First-principles data

formula & space group & functional & electronic band gap at the r2SCAN+SOC level [eV] & measured \\
\hline
WTaRbO$_{6}$ & Ima2 & r2SCAN + spin-orbit coupling & 3.65 & WTaRbO6 (Fd-3m): band gap = 3.8 eV (powder) \\
vacancy-ordered double perovskite SnCs$_{2}$Br$_{6}$ & - & r2SCAN + spin-orbit coupling & 1.60 & - \\